{"compound": "loss of H⁺ from [ScCl(H2O)5]²⁺ to form [ScCl(OH)(H2O)4]⁺ in aqueous solution", "method": "ωB97M-V/SMD//B3LYP-D4 with 12 explicit outer waters plus a DLPNO-CCSD(T) correction found without them", "remark": "the same calculation in ωB97M-V/SMD missed its lab check; the method's mean absolute error on like measurements is 1.9 log units", "pKa value at 25 °C": 4.3}
{"compound": "interstitial Ni impurity in a-Si:H with hydrogen concentration of 10 at.%", "system": "charge state -1, EF at midgap, averaged over the lowest-energy site of each cell", "method": "r²SCAN+rVV10 on r²SCAN geometries", "remark": "not checked against measurements; a learned potential made the glass; the glass settled further in some cells", "incorporation energy with respect to bulk Ni [eV]": -0.13, "solution energy with a gas-phase Ni atom as reference [eV]": -4.98}
{"compound": "gaseous SiCl2I", "system": "name: dichloroiodosilyl radical", "method": "binary-encounter-Bethe (BEB) theory on G0W0 levels//ωB97X-D3(BJ)", "remark": "not checked against measurements", "total electron-impact ionization cross section Q_ion(70 eV) [Å²]": 15.2, "total electron-impact ionization cross section Q_ion(100 eV) [Å²]": 14.1, "total electron-impact ionization cross section Q_ion(200 eV) [Å²]": 10.5, "total electron-impact ionization cross section Q_ion(500 eV) [Å²]": 5.82, "total electron-impact ionization cross section Q_ion(1000 eV) [Å²]": 3.45}
{"compound": "Si", "system": "Rh interstitial, charge +1, spin 1, about Td symmetry, nucleus: Si with 4 Si at 2.33 to 2.35 Å, 4.82 Å from the atom with the most spin, mean of 4 alike", "method": "DD-PBE0 on HSE06 geometries", "remark": "the isotropic part lacks core polarization", "isotropic part of the ²⁹Si hyperfine tensor [MHz]": 2.95, "b(²⁹Si) (A∥ = a + 2b) [MHz]": 0.23}